DFT results

SnGe$_7$ (P$\bar{4}$m2), V$_{\mathrm{Ge}}^{0}$ (site 3 of 4), 32-atom supercell, Ge-rich conditions / PBEsol (remark: doubtful) / E$_f$: 2.1 eV
Rh$_4$FeSi$_2$ (R$\bar{3}$m), (0001) facet, 13.3 Å thick film / PBEsol / WF: 4.4 eV
Mn$_2$SSe$_2$ (R$\bar{3}$m), freestanding sheet, 2 monolayers / PBEsol+DMFT / maximum dynamically screened moment of a d shell in the paramagnetic state: 3.859 μ_B / largest unscreened (instantaneous) d-shell local moment: 3.992 μ_B
PdBaTe (P6$_3$/mmc), V$_{\mathrm{Te}}^{0}$, 24-atom host supercell, chemical potentials taken from the elemental phases / r2SCAN / E$_f$: 4.4 eV
Al$_3$Tl$_3$Se$_4$Te$_2$ (Cm) / GW (G0W0@HSE06) / calculated band gap E$_g$: 0.8 eV
Pt3Pd3GeSi2 (P3), neutral Ge-on-Pt antisite, 27-atom cell / PBEsol / N(E) within ~0.4 eV of E$_F$: 0.252 states/eV per atom
RuVO$_3$ (P$\bar{1}$), (010) facet, 8.5 Å thick film / r2SCAN (remark: doubtful) / WF: 4.4 eV
CuHf$_5$Sb$_3$ (P6$_3$/mcm), Si$_{\mathrm{Sb}}$, 1 in every 12 substituted / r2SCAN / a-axis length: 8.495 angstrom / c: 5.712 angstrom / average distance from the impurity site to the 9 nearest atoms: 2.891 angstrom / ΔV$_{atom}$/V$_{atom}$: -1.052 %
TiHf$_4$C$_5$ (I4/m), (100) facet, 3.6 Å thick film / HSE06 (remark: doubtful) / N(E) within ~0.2 eV of E$_F$: 0.066 states/eV per atom
Nb$_2$Hf$_2$CN$_3$ (P2/m) / HSE06 / calculated band gap E$_g$: 0.0 eV
Hg2Zn3Se2Te3 (R3m), (11-20) surface, 6.5 Å film / BEEF-vdW / valence band maximum below the vacuum level: 5.5 eV
NbTaP$_2$ (C2), Hf$_{\mathrm{Ta}}$ (site 2 of 2), 1 in every 9 substituted / SCAN (remark: doubtful: it includes the strain energy of another functional's geometry) / energy of substitution: -0.5 eV
α-VSr$_2$O$_4$, Pt$_{\mathrm{V}}$, 1 in every 5 substituted / WC (remark: doubtful: it includes the strain energy of another functional's geometry) / energy of substitution: 6.5 eV
RuZr$_2$Ge$_2$ (P4/mbm), (100) facet, 12.9 Å thick film / r²SCAN+D3(BJ) / surface energy σ: 2.3 J m-2
Ni$_2$TiZrGe$_2$ (R3m), La$_{\mathrm{Zr}}$, 1 in every 4 substituted / HSE06 / calculated width of the largest electronic gap close to E$_F$: 0.638 eV / calculated energy gap between occupied and unoccupied states: 0.000 eV
CuFe$_2$Hf$_3$ (P4/mmm), (110) facet, 8.7 Å thick film / HSE06 / calculated band gap E$_g$: 0.0 eV
AlFeO$_4$ (I4$_1$md) / PBEsol (remark: not the ground state) / C44: 137.0 GPa / largest single-site spin moment (m$_{max}$): 1.999 μ_B / Voigt-Reuss-Hill Poisson ratio ν$_{VRH}$: 0.291 / longitudinal sound speed in the polycrystalline material: 9.014 km s⁻¹ / isotropic aggregate V$_S$: 4.891 km s⁻¹ / θ$_D$ from elastic constants: 783.5 K
CrB-type GaSc, (100) facet, 7.9 Å thick film / LDA / N(E) within ~0.2 eV of E$_F$: 1.104 states/eV per atom
BiSnGa (I4mm) / PBEsol (remark: without LO-TO splitting) / maximum zone-center phonon frequency (no LO-TO splitting): 119 1/cm
Sn$_2$Ba$_3$O$_7$ (P2/m), K$_{\mathrm{Ba}}$ (8-fold site), 1 in every 6 substituted / HSE12 / calculated width of the largest electronic gap close to E$_F$: 2.816 eV / calculated energy gap between occupied and unoccupied states: 0.000 eV / total spin magnetic moment of the cell: 1 μ_B / largest single-site spin moment (m$_{max}$): 0.402 μ_B
Ti3Rh3Pt3Cu2Pd (P-1) / r2SCAN / bulk elastic modulus: 229 GPa
Tl$_2$ScCsCl$_6$ (R3) / HSE06 / calculated width of the largest electronic gap close to E$_F$: 4.696 eV / calculated energy gap between occupied and unoccupied states: 4.696 eV
BiInCuCo (Pmc2$_1$), (110) facet, 16.1 Å thick film / PBEsol / calculated band gap E$_g$: 0.0 eV
Sc$_5$Ge$_3$ (Fmmm), Mo$_{\mathrm{Sc}}$ (14-fold site), 1 in every 20 substituted / r2SCAN / N(E) within ~0.4 eV of E$_F$: 0.865 states/eV per atom
Mg$_2$SiO$_4$ (Cmc2$_1$), Re$_{\mathrm{Si}}$, 1 in every 6 substituted / MACE-MPA-0 (machine-learned potential) / energy of substitution: 4.6 eV
Hg$_2$CdMgS$_4$ (I$\bar{4}$2m), Zn$_{\mathrm{Cd}}$, 1 in every 8 substituted / HSE06 / calculated width of the largest electronic gap close to E$_F$: 1.762 eV / calculated energy gap between occupied and unoccupied states: 1.762 eV
RaPbTeO6 (P312), (11-20) surface, 8.3 Å film / r²SCAN+rVV10 (remark: doubtful: the cell isn't fully relaxed) / CBM depth below vacuum: 5.2 eV
Pd$_9$Ca$_3$B$_2$Ge (P$\bar{3}$), La$_{\mathrm{Ca}}$ (12-fold site), 1 in every 9 substituted / PET-OMAD-S (machine-learned potential) / energy of substitution: -0.1 eV
LaCaSe$_2$ (P4/mmm) / PBEsol / N(E) within ~0.4 eV of E$_F$: 0.357 states/eV per atom
Zn$_2$Cd$_3$MgO$_6$ (Pm), V$_{\mathrm{Cd}}^{0}$ (site 3 of 3), 24 atoms per supercell / PBEsol / total spin magnetic moment of the cell: 1.961 μ_B / largest single-site spin moment (m$_{max}$): 0.419 μ_B
Y$_2$MgS$_3$ (I4/mmm), (001) facet, 8.2 Å thick film / HSE03 / N(E) within ~0.2 eV of E$_F$: 0.494 states/eV per atom
LiCl (F$\bar{4}$3m), (110) facet, 11.5 Å thick film / LDA / surface energy σ: 0.3 J m-2